With HSE06, we obtain for tetragonal Sc$_{3}$SnO in P4/mbm a computed band gap of 0.00 eV.
Calculations on the (100) surface of SrRuPF in P4/nmm (6.0 Å film) with HSE06 yield a computed band gap of 0.00 eV.
With BLYP, we obtain for monoclinic YLuSi$_{2}$ in Pm a computed band gap of 0.00 eV.
Calculations on cubic Rh$_{2}$CoAl (110) in Fm$\bar{3}$m (6.3 Å slab) with PBEsol yield a computed band gap of 0.00 eV.
Calculations on rhombohedral RbNa$_{2}$AsCl$_{6}$ in R$\bar{3}$ with HSE06 yield a computed band gap of 4.64 eV.
With r²SCAN+D3(BJ)-ATM, we obtain for cubic IrPtSi (110) in F$\bar{4}$3m (8.0 Å slab) a computed band gap of 0.00 eV.
Calculations on trigonal Fe$_{7}$Co$_{2}$ in P$\bar{3}$m1 with r²SCAN+rVV10 yield a computed band gap of 0.00 eV.
With PBEsol, we obtain for orthorhombic SrAu$_{2}$SiSe$_{4}$ (100) in I222 (6.6 Å slab) a computed band gap of 2.14 eV.
Calculations on tetragonal SiSn (001) in P4$_{3}$22 (4.5 Å layer with hydrogen surface passivation) with GW (G₀W₀@r²SCAN) yield a computed band gap of 3.99 eV.
With HSEsol, we obtain for tetragonal TiAg$_{4}$ (100) in I4/m (9.6 Å slab) a computed band gap of 0.00 eV.
Calculations on orthorhombic Ba$_{3}$SrNi$_{2}$O$_{8}$ in Amm2 with HSE06 yield a computed band gap of 0.00 eV.
Calculations on cubic HfNH in F$\bar{4}$3m with HSE06 yield a computed band gap of 3.02 eV.